Calculated properties

amorphous ternary oxide containing indium and gallium in a mole ratio of 2 to 1, In atom (bonded to 5 O; to 6 O without the defect; 2.60 Å from the defect) at an O vacancy holding one H (charge +1; as H on metal; the missing O was bonded to 3 In and 1 Ga; nearest metals In at 2.1 Å, Ga at 2.1 Å, In at 2.4 Å, In at 2.6 Å and In at 3.3 Å) by r²SCAN (remark: not checked against measurements; a learned potential made the glass; without the cell's charged background, about 0.2 eV higher per unit of positive charge; with the core hole its sign may differ) -> initial-state contribution to the In 1s binding energy shift from the average over In atoms in the defect-free film 0.19 eV, initial-state In 1s core-level binding energy shift relative to the same atom in the defect-free structure -0.03 eV
amorphous InGaZnO4 of low density (5.24 g/cm³), In atom (bonded to 5 O; 3.74 Å from the defect) at an O vacancy holding one H (charge +1; as H on metal; the missing O was bonded to 1 In, 1 Ga and 1 Zn; nearest metals In at 2.1 Å, Zn at 2.4 Å, Ga at 3.3 Å, In at 3.5 Å and Zn at 3.7 Å) by r²SCAN (remark: not checked against measurements; a learned potential made the glass; includes a lasting rearrangement of the glass; without the cell's charged background, about 0.2 eV higher per unit of positive charge; with the core hole its sign may differ) -> initial-state contribution to the In 1s binding energy shift from the average over In atoms in the defect-free film -0.51 eV, initial-state In 1s core-level binding energy shift relative to the same atom in the defect-free structure -0.23 eV
a-InGaZnO (In:Ga:Zn = 1:1:2), In atom (with a share of the trapped electrons; neighbours O at 2.10, 2.10, 2.19 and 2.21 Å; nearest metal In at 2.78 Å; 2.6 Å from the defect) at an O vacancy holding one H (charge -1; as H on metal; the missing O was bonded to 3 In and 1 Zn; nearest metals Zn at 1.9 Å, In at 2.2 Å, In at 2.6 Å, In at 3.1 Å and Zn at 3.7 Å) by r²SCAN (remark: not checked against measurements; a learned potential made the glass; metals trap two of the electrons, and in HSE06 such forms are almost never as stable as charge +1; includes a lasting rearrangement of the glass; without the cell's charged background, about 0.2 eV higher per unit of positive charge; with the core hole its sign may differ) -> initial-state contribution to the In 1s binding energy shift from the average over In atoms in the defect-free film 0.42 eV, initial-state In 1s core-level binding energy shift relative to the same atom in the defect-free structure 0.02 eV
a-InGaZnO (In:Ga:Zn = 4:2:3), In atom (bonded to 5 O; 2.52 Å from the defect) at an O vacancy holding two H (charge +2; as one H on metal and a hydroxyl; the missing O was bonded to 1 In, 1 Ga and 2 Zn; nearest metals Ga at 1.8 Å, Zn at 2.1 Å, In at 2.5 Å, Zn at 2.9 Å and Zn at 3.5 Å) by r²SCAN (remark: not checked against measurements; a learned potential made the glass; without the cell's charged background, about 0.2 eV higher per unit of positive charge; with the core hole its sign may differ) -> initial-state contribution to the In 1s binding energy shift from the average over In atoms in the defect-free film 0.51 eV, initial-state In 1s core-level binding energy shift relative to the same atom in the defect-free structure 0.37 eV
a-InGaZnO (In:Ga:Zn = 2:1:1), In atom (bonded to 6 O; 3.96 Å from the defect) at interstitial H (charge -1; as H on metal; nearest metals In at 1.9 Å, In at 2.0 Å, Ga at 3.2 Å, Ga at 3.3 Å and In at 3.3 Å) by r²SCAN (remark: not checked against measurements; a learned potential made the glass; usually not the lowest form at this charge; without the cell's charged background, about 0.2 eV higher per unit of positive charge; with the core hole its sign may differ) -> initial-state contribution to the In 1s binding energy shift from the average over In atoms in the defect-free film -0.27 eV, initial-state In 1s core-level binding energy shift relative to the same atom in the defect-free structure -0.10 eV
amorphous In-Ga-Zn oxide (In:Ga:Zn = 10:1:1), In atom (bonded to 5 O; 2.63 Å from the defect) at interstitial H (charge +1; as a hydroxyl; nearest metals Zn at 2.2 Å, In at 2.5 Å, In at 2.6 Å, In at 2.7 Å and In at 2.9 Å) by r²SCAN (remark: not checked against measurements; a learned potential made the glass; without the cell's charged background, about 0.2 eV higher per unit of positive charge; with the core hole its sign may differ) -> initial-state contribution to the In 1s binding energy shift from the average over In atoms in the defect-free film 0.04 eV, initial-state In 1s core-level binding energy shift relative to the same atom in the defect-free structure 0.07 eV
a-InGaZnO (In:Ga:Zn = 3:1:2), In atom (with a share of the trapped electrons; neighbours O at 2.13, 2.16, 2.23 and 2.34 Å; nearest metal Ga at 2.55 Å; 1.88 Å from the defect) at an O vacancy (charge 0; the missing O was bonded to 1 In, 1 Ga and 2 Zn; nearest metals Ga at 1.7 Å, In at 1.9 Å, Zn at 2.4 Å, Zn at 2.9 Å and Zn at 2.9 Å) by r²SCAN (remark: not checked against measurements; a learned potential made the glass; includes a lasting rearrangement of the glass; with the core hole its sign may differ) -> initial-state contribution to the In 1s binding energy shift from the average over In atoms in the defect-free film 0.45 eV, initial-state In 1s core-level binding energy shift relative to the same atom in the defect-free structure 0.30 eV
amorphous In-Ga oxide (In:Ga = 1:1), In atom (with a share of the trapped electrons; neighbours O at 2.11, 2.17, 2.17, 2.37 and 2.41 Å; nearest metal In at 2.70 Å; 3.04 Å from the defect) at interstitial H (charge -1; as a hydroxyl; nearest metals In at 2.6 Å, In at 2.7 Å, Ga at 2.8 Å, In at 2.8 Å and In at 3.0 Å) by r²SCAN (remark: not checked against measurements; a learned potential made the glass; the structure isn't a minimum in HSE06; metals trap two of the electrons, and in HSE06 such forms are almost never as stable as charge +1; includes a lasting rearrangement of the glass; without the cell's charged background, about 0.2 eV higher per unit of positive charge; with the core hole its sign may differ) -> initial-state contribution to the In 1s binding energy shift from the average over In atoms in the defect-free film -0.23 eV, initial-state In 1s core-level binding energy shift relative to the same atom in the defect-free structure 0.25 eV
amorphous In-Ga-Zn oxide (In:Ga:Zn = 5:1:6), In atom (with a share of the trapped electrons; neighbours O at 2.10, 2.10 and 2.13 Å; nearest metal In at 2.86 Å; 1.85 Å from the defect) at an O vacancy (charge 0; the missing O was bonded to 2 In and 2 Zn; nearest metals Zn at 1.7 Å, In at 1.8 Å, In at 2.0 Å, Zn at 2.4 Å and Zn at 3.1 Å) by r²SCAN (remark: not checked against measurements; a learned potential made the glass; with the core hole its sign may differ) -> initial-state contribution to the In 1s binding energy shift from the average over In atoms in the defect-free film 0.56 eV, initial-state In 1s core-level binding energy shift relative to the same atom in the defect-free structure 0.33 eV
a-InGaZnO (In:Ga:Zn = 4:1:1), In atom (bonded to 5 O; to 4 O without the defect; 2.76 Å from the defect) at interstitial H (charge -1; as a hydroxyl; nearest metals In at 2.4 Å, In at 2.5 Å, In at 2.8 Å, In at 2.9 Å and In at 2.9 Å) by r²SCAN (remark: not checked against measurements; a learned potential made the glass; it may ionize in a larger cell; metals trap two of the electrons, and in HSE06 such forms are almost never as stable as charge +1; includes a lasting rearrangement of the glass; without the cell's charged background, about 0.2 eV higher per unit of positive charge; with the core hole its sign may differ) -> initial-state contribution to the In 1s binding energy shift from the average over In atoms in the defect-free film 0.37 eV, initial-state In 1s core-level binding energy shift relative to the same atom in the defect-free structure -0.33 eV
amorphous ternary oxide containing indium and zinc in a mole ratio of 1 to 1, In atom (bonded to 5 O; to 6 O without the defect; 2.02 Å from the defect) at an O vacancy (charge +2; the missing O was bonded to 2 In and 1 Zn; nearest metals In at 2.0 Å, In at 2.1 Å, Zn at 2.8 Å, Zn at 3.3 Å and Zn at 3.5 Å) by r²SCAN (remark: not checked against measurements; a learned potential made the glass; without the cell's charged background, about 0.2 eV higher per unit of positive charge; with the core hole its sign may differ) -> initial-state contribution to the In 1s binding energy shift from the average over In atoms in the defect-free film 0.35 eV, initial-state In 1s core-level binding energy shift relative to the same atom in the defect-free structure 0.54 eV
am-In2O3, In atom (bonded to 5 O; 2.69 Å from the defect) at interstitial H (charge +1; as a hydroxyl; nearest metals In at 2.6 Å, In at 2.7 Å, In at 2.8 Å, In at 2.9 Å and In at 3.1 Å) by r²SCAN (remark: not checked against measurements; a learned potential made the glass; without the cell's charged background, about 0.2 eV higher per unit of positive charge; with the core hole its sign may differ) -> initial-state contribution to the In 1s binding energy shift from the average over In atoms in the defect-free film 0.56 eV, initial-state In 1s core-level binding energy shift relative to the same atom in the defect-free structure 0.40 eV